{"compound": "yttrium orthoaluminate (YAlO3)", "space_group": "R-3c", "system": "(11-20) surface, 10.6-Å-thick slab", "method": "RPBE", "remark": "doubtful: it includes the strain energy of another functional's geometry", "surface energy [J m⁻²]": 1.17}
{"compound": "Ti2NBr", "space_group": "P-6m2", "method": "RPBE", "remark": "doubtful: it includes the strain energy of another functional's geometry", "E_f [eV/atom]": -0.62}
{"compound": "orthorhombic PtSi", "space_group": "Pnma", "system": "(010) surface, 3.6 Å film", "method": "PBE", "WF [eV]": 5.05, "experiment": "PtSi (Pnma): work function = 4.97 eV"}
{"compound": "andalusite (Al2SiO5)", "system": "neutral O_i defect, 32-atom host supercell, chemical potentials taken from the elemental phases", "method": "RPBE", "remark": "doubtful: it includes the strain energy of another functional's geometry", "E_form [eV]": 2.52}
{"compound": "cubic niobium carbide", "system": "(001) surface, 6.7-Å-thick slab", "method": "PBEsol", "WF [eV]": 3.59, "experiment": "NbC (Fm-3m): work function = 4.02 eV (298 K)"}
{"compound": "PdNiSi", "space_group": "P-62m", "system": "(10-10) surface, 21.3-Å-thick slab", "method": "PBE", "WF [eV]": 4.71}
{"compound": "MgHfB4", "space_group": "Pmmm", "system": "neutral Va_B defect (site 1 of 2), periodic cell with 24 atoms", "method": "PBEsol", "electronic density of states near the Fermi level (within about 0.4 eV) [states/eV per atom]": 0.237}
{"compound": "MnCo2Si", "system": "(110) surface slab, roughly 8 Å in thickness, outermost Co sites occupied by Ni", "method": "PBEsol", "electronic density of states near the Fermi level (within about 0.2 eV) [states/eV per atom]": 0.532, "spin polarization around the Fermi energy [%]": 21.62, "maximum atom-resolved spin moment [μ_B]": 3.465}
{"compound": "SbGaSe2Te", "space_group": "R3m", "method": "LDA", "electronic density of states near the Fermi level (within about 0.2 eV) [states/eV per atom]": 0.177}
{"compound": "orthorhombic perovskite scandium aluminate", "system": "Hf_Sc defect, 25% Hf substitution", "method": "HSE06", "remark": "doubtful", "total spin magnetic moment of the cell [μ_B]": 0.000, "maximum atom-resolved spin moment [μ_B]": 0.001}
{"compound": "cubic strontium fluoride", "system": "neutral F_i defect, supercell size: 24 atoms, chemical potential limit: F-rich", "method": "PBEsol", "E_form [eV]": 0.72}
{"compound": "Mo3Te2Se4", "system": "freestanding sheet", "method": "r²SCAN", "VBM depth below vacuum [eV]": 5.23}
{"compound": "barium disilicide (BaSi2)", "space_group": "P6/mmm", "method": "r2SCAN+D3(BJ)", "electronic density of states near the Fermi level (within about 0.4 eV) [states/eV per atom]": 0.486}
{"compound": "Li2CuAgGa4S8", "space_group": "Amm2", "method": "SevenNet-0 (machine-learned potential)", "bulk modulus [GPa]": 51}
{"compound": "wurtzite gallium nitride", "space_group": "P63mc", "system": "(10-10) surface, 8.4-Å-thick slab", "method": "HSE06@PBE", "computed Eg [eV]": 2.65, "experiment": "bulk GaN (wurtzite, P63mc): band gap = 3.4 eV (at Γ)"}
{"compound": "MnCl2", "space_group": "Ccce", "system": "Cu substituting for Mn, 1 in 8", "method": "PBE+D3(BJ)", "unit-cell edge length a [angstrom]": 5.247, "lattice parameter b [angstrom]": 5.263, "cell length c [angstrom]": 10.65, "doped-site bond distance d_avg, averaged over the 4 nearest neighbours [angstrom]": 2.284, "volume change per atom [%]": -1.640}